Calculated properties

Compound & Functional & Remark & Result \\
\hline
P for Si in plane 1 (site 1, with 1 Co and 3 Si as neighbours) at a contact of amorphous Co0.50Si0.50 on Si, sample 2 & HSE06 + spin-orbit coupling & - & energy change on segregation from the bulk -1.09 eV; shift in the Schottky barrier for electrons -0.250 eV \\
Si/amorphous Ti$_{0.50}$Si$_{0.50}$ interface (sample 16) with B in place of Si at site 2 of layer 2 (neighboring atoms: 1 Ti and 3 Si) & r2SCAN (VASP, relaxed) & - & energy change on segregation from the bulk -0.39 eV; shift in the Schottky barrier for electrons 0.093 eV; dopant-induced volume change -12.9 Å3 \\
oxygen on Rh_ML/Ir(111) exposed to 300 L O$_2$ at 210 K & r2SCAN (VASP) & - & adsorption energy E$_{ads}$ of the final O adatoms -1.69 eV; ⟨E$_{ads}$(O)⟩ -1.88 eV \\
atomic oxygen on the Ni(111) surface following a 30 L O$_2$ exposure at 400 K & kinetic Monte Carlo on the mean of r2SCAN and BEEF-vdW & a bulk oxide is more stable & Θ(O) 0.41 ML \\
oxygen on a monolayer of Ru on Ag(111) at -2% strain & the mean of r2SCAN and BEEF-vdW & - & energy of adsorption of oxygen at 1/4 ML surface coverage -3.84 eV; surface–subsurface layer swap energy with adsorbed O 1.3 eV per atom \\
sample 4 of the contact of amorphous Ti$_{0.33}$(Si,Ge)0.67 on Si$_{0.5}$Ge$_{0.5}$ with Ge replaced by S at plane 5, site 3 (1 Ge and 3 Si neighbours) & HSE06 + spin-orbit coupling & - & energy change on segregation from the bulk -0.32 eV; shift in the Schottky barrier for electrons -0.476 eV \\
Cu Σ5(210) GB + O_i (site 2, ×2 cell) & PET-MAD (a learned potential, grain ang: 20, relaxed ang: 15) & - & energy of segregation per defect -1.03 eV; boundary energy γ 0.41 J/m2; volume expansion per unit boundary area 0.607 Å \\
Rh Σ9(221) grain boundary with B, O and S at interstitial sites 1, 2 and 3 respectively & r2SCAN (CP2K, on a learned potential's structure, mesh ang: 28, transmission mesh ang: 130) & - & specific resistance 0.83 fΩ m² \\